According to HSE06+BSE, ordered Ga0.5Al0.5N in R3m (uniaxial strain ∥ [11-20]: +0.5%) has a 589 nm refractive index with excitonic contributions included of 2.383.